Calculated properties

At the hybrid DFT (HSE06) level, a sheet of W3S5Se (remark: doubtful) shows a conduction band minimum below the vacuum level of 3.40 eV.